Simulation summary

[r2SCAN meta-GGA] rhombohedral Ga4AlAs4Sb (11-20) (R3m), 4.1 Å film: calculated electronic band gap = 1.81 eV
[HSE06 hybrid DFT] tetragonal Cr3Mn4 (101) (I4/mmm), 8.2 Å film: calculated electronic band gap = 0.00 eV
[HISS+SOC] CsSnFBr2 (P21/m), (010) surface, 10.9 Å film: calculated electronic band gap = 3.33 eV
[HSE06 hybrid DFT] WCo3, (100) slab, about 8 Å thick ({0001} on the underlying hexagonal axes), with Ir for the outermost Co: calculated electronic band gap = 0.00 eV